Computed values

When InGaZnO4 (R3m) (+0.75% biaxial strain in the (0001) plane) is calculated with GGA-PBE (remark: doubtful), the hole mass (harmonic mean over directions) is 0.998 m_e.
When a 2D form of tungsten molybdenum sulfide WMoS₄ is calculated with GFN1-xTB (tight binding), the hole mass (harmonic mean over directions) is 1.188 m_e.
When the tantalum niobium phosphide TaNbP₂ (Imm2, No. 44) (ε_[010] = +3%, uniaxial) is calculated with GGA-PBEsol, the volume is 15.7 Å³ per atom.
We ran vdW-DF-cx on the titanium tantalum vanadium silicide Ti₂TaVSi₄ (Pmm2, No. 25) (ε_biax = +1.5% in the (001) plane, all other strains zero) and found that its density of states within about 0.2 eV of the Fermi level is 0.524 states/eV per atom.
When NbW (I41/amd) (-1% biaxial strain in the (110) plane) is calculated with SevenNet-l3i5 (machine-learned potential), the energy relative to the unstrained cell is 2.826 meV/atom and the mean in-plane stress, positive in tension is -2.717 GPa.
We ran r2SCAN meta-GGA on a 2D form of CoC₂N₂S₂ (+6% in-plane uniaxial strain perpendicular to the shortest lattice vector) (remark: doubtful) and found that its electron affinity is 5.17 eV.
We ran GGA-PBE on a 2D form of bismuth(III) sulfide and found that its ionization potential is 6.46 eV.
We ran GGA-PBE on Ta5NbN6 (Cm) (-3% uniaxial strain along [010]) (remark: doubtful) and found that its density of states within about 0.4 eV of the Fermi level is 0.111 states/eV per atom.
When Ag4Cr3AlO8 (C2/m) is calculated with PBE+U, the largest spin moment on one atom is 2.950 μB.
When a 2D form of ScSbSeTe₂ is calculated with r2SCAN meta-GGA, the electron affinity is 4.62 eV.
We ran HSE06 hybrid DFT on ScAl2BN4 (Pm) and found that its calculated band gap is 4.45 eV.
When a 2D form of tantalum disulfide (-2% equibiaxial in-plane strain) is calculated with GGA-PBE, the mean distance to the nearest neighbour is 2.466 Å, the height between the outermost atoms is 3.169 Å, the shortest distance from Ta to its first shell of neighbours is 2.466 Å and the longest distance from Ta to its first shell of neighbours is 2.466 Å.
When Cs3Cl2Br (Immm) is calculated with GGA-PBE (remark: doubtful), the hole mass (harmonic mean over directions) is 1.984 m_e.
When CdAlS₂F (P4/mmm, No. 123) (at the lattice parameters of PbAlS₂F) is calculated with PET-MAD-S 1.6 (machine-learned potential), the bulk modulus is 66 GPa.
We ran GGA-PBEsol on Sc₂NbVMg₄Sb₄ (C222, No. 21) and found that its volume is 20.9 Å³ per atom.
We ran DFT-LDA on the tantalum titanium silicide Ta₃TiSi₈ (C222, No. 21) (ε_[010] = -2.4%, uniaxial) and found that its density of states within about 0.4 eV of the Fermi level is 0.298 states/eV per atom.